DFT results

At the HSE level, chlorine interstitial defect in amorphous In-Ga-Zn oxide of metal composition In:Ga:Zn = 1:1:4 (E$_{F}$ = E$_{CBM}$, μ = ½E(Cl$_{2}$)) (remark: a learned potential made the glass; not checked against measurements) shows a formation energy standard deviation among defect sites, charge -1 of 0.29 eV.

At the B2GP-PLYP-D3(BJ)//ωB97X-D3(BJ) level, gaseous SbS (name: antimony monosulfide) (remark: not checked against measurements; spin-contaminated) shows a first VDE of the corresponding monoanion of 1.88 eV.

According to ωB97M-V/SMD//B3LYP-D4, Si-Sn bond breaking by HF$_{2}$⁻(aq) in SiGeSn modeled as a SiF$_{3}$-SnH$_{3}$ cluster (1 M etchant, 3 more waters treated explicitly, associative channel) (remark: this method missed its lab check) has a ΔE$_{elec}$ of hydrogen-transfer TS4 relative to infinitely separated reactants of -75.8 kJ/mol and a product complex (PC) electronic energy relative to infinitely separated reactants of -202.5 kJ/mol.

According to transition-state theory with Eckart tunneling on ωB97M-V//ωB97X-D3(BJ), the gas-phase protolysis NbF5 + (CH3)2NNH2 → Nb(CH3N(CH3)NH)F4 + HF (remark: this method missed its lab check on rates; the pair may be trapped as a complex) has a log₁₀ reaction probability per collision (100 °C, high-pressure limit) of -6.2, a log₁₀ reaction probability per collision (200 °C, high-pressure limit) of -6.1, a log₁₀ reaction probability per collision (300 °C, high-pressure limit) of -6.0 and a log₁₀ reaction probability per collision (400 °C, high-pressure limit) of -6.0.

At the HSE level, an O vacancy near the SiO$_{2}$/4H-SiC interface on the polar basal-plane faces (0.4 Å into the amorphous SiO2 from interface 2, the C face, (000-1), of 4H-SiC against SiO2, total charge 0, reaction: Si-C + H2O → Si-OH + H-C) (remark: one path at one site in one model; not checked against measurements) shows a relative energy of the initial state (zero: separated neutral site and H$_{2}$O gas molecule) of 1.16 eV, a transition-state energy relative to the isolated neutral site and gas-phase H$_{2}$O of 1.35 eV and a relative energy of the final state (zero: separated neutral site and H$_{2}$O gas molecule) of -1.69 eV.

At the PBEsol + dilute-defect thermodynamics level, a Vac$_{Os}$ center in OsAl (Pm-3m) (remark: the same calculation in r2SCAN missed its lab check on diffusion in compounds; uses lower magnetic states in which it wasn't relaxed) shows an E$_{f}$^eff (300 °C, stoichiometric) of 1.52 eV, an E$_{f}$^eff (300 °C, 0.2 at.% excess Al) of 0.97 eV and an E$_{f}$^eff (300 °C, 0.2 at.% excess Os) of 2.07 eV.

At the r²SCAN level, Zr at the coincidence-site interface joining Mo(001) to TiN(001) (on the most open Mo position, 1 solute per 0.79 nm², 8:9 surface-cell ratio, 45° in-plane rotation, TiN under -0.7% and -0.7% strain) (remark: not checked against measurements; an idealized interface, with no sites tried inside the TiN) shows an energy of the segregated solute minus that of the solute on a substitutional site in bulk Mo of -1.54 eV.

At the PBE0-D3(BJ) on r2SCAN+rVV10 geometries level, the reaction Si-O + NH3 → Si-NH2 + H-O of one molecule with one Si-O bond in amorphous SiO2 with one OH group to six Si (modelled as Si36O75H6) (at one 1.62 Å bond picked for a low product, with the attacked Si bonded to 4 O, and the leaving O to 2 Si at an angle of 152° to the bond) (remark: the same calculation in r2SCAN+rVV10 missed its lab check on reaction energies; the glass is a bond-switching model) shows an overall reaction energy from the free gas molecule and guest-free glass to the product (negative if downhill) of -0.43 eV.

According to HSE, a N$_{i}$ center in alpha-quartz SiO$_{2}$ (charge -2, spin 1/2, about C1 symmetry, nucleus: N with 2 Si at 1.73 to 1.76 Å, part of the defect and with the most spin) (remark: this charge is never the stable one) has a ¹⁴N principal hyperfine coupling constant (smallest in magnitude) of -16.1 MHz, an intermediate-magnitude principal value of the ¹⁴N hyperfine tensor of -17.2 MHz, a ¹⁴N hyperfine A-tensor eigenvalue with the largest absolute value of 87.5 MHz and a core-polarization correction to the ¹⁴N Fermi-contact hyperfine coupling of -35.0 MHz.

According to r2SCAN+rVV10, a Cl atom (in AlCl2; bonded to Al; Cl-Al 2.08 Å) of reacted AlCl3 (split into AlCl2 (on O) and Cl (on Mo)) on O-covered Mo(110) (0.50 ML, threefold sites, 2×1) (adsorbed at an areal density of 0.89/nm²) (remark: other products may be lower) has a height z (z = 0 at the top heavy atom of the adsorbate-free surface) of 2.9 Å.

According to r2SCAN+rVV10, AlCl3 on a-HfO2 with 6.7 F per nm² (not dissociated, surface concentration 0.84E14 cm-2) (remark: not checked against measurements; one small patch, and a learned potential made the glass; the surface is metastable, as it has a lower form) has an E$_{ads}$ (vs. ½ Al$_{2}$Cl$_{6}$) of -1.63 eV.

At the r²SCAN level, MoSi$_{2}$ (I4/mmm) (C11b-type, sheared along [100] on the (001) plane, remaining stresses relaxed to zero) shows a length of the most stretched Si–Si bond at 26.2% shear strain of 3.171 Å and a length of the most stretched Si–Si bond at 28% shear strain of 3.318 Å.

At the PBE0-D3(BJ)//ωB97X-D3(BJ) level, the gas-phase dissociative ionization e⁻ + SiMe3(NiPr2) → SiMe3 + NiPr2⁺ (rearranged) + 2 e⁻ (remark: not checked against measurements) shows a minimum energy thermochemically required for the reaction at 0 K of 8.87 eV.

According to r2SCAN + defect scattering theory, interstitial Si in W5Si3 (I4/mcm) (remark: not checked against measurements; spin-orbit coupling would change it; another form has nearly the same energy) has a direction-averaged residual resistivity per atomic percent in the dilute limit of 92.7 μΩ cm per at.%, a dilute-limit defect resistivity per at.% for current along a of 87.7 μΩ cm per at.% and a dilute-limit defect resistivity per at.% for current along c of 103 μΩ cm per at.%.

According to HSE, tetragonal Hf$_{0.5}$Zr$_{0.5}$O$_{2}$ (P42/nmc) whose cation sites are 12.5% Gd and 6.25% Ce and whose O sites are 3.12% vacant for charge compensation (stress-free, Hf$_{13}$Zr$_{13}$Gd$_{4}$Ce$_{2}$O$_{62}$ SQS supercell, one configuration) (remark: not checked against measurements; the tetragonal cell is distorted, and is tetragonal only on average; nearer to cubic than to tetragonal) has a shortest lattice parameter of the pseudocubic cell of 5.148 Å, a length of the middle pseudocubic axis of 5.165 Å and a longest pseudocubic lattice parameter of 5.165 Å.

According to PBE0-D3(BJ)/SMD//B3LYP-D4 with no outer waters, the substitution of C$_{2}$H$_{3}$N$_{4}$⁻ for H$_{2}$O in aqueous [Ru(H$_{2}$O)$_{6}$]³⁺ to form [Ru(C$_{2}$H$_{4}$N$_{4}$)(OH)(H$_{2}$O)$_{4}$]²⁺ (ligand, in any protonation state: 3-amino-1,2,4-triazole) (remark: the same calculation in ωB97M-V/SMD missed its lab check; the method's mean absolute error on like measurements is 8.8 log units) has a lg K for complex formation at 25 °C of 35.1.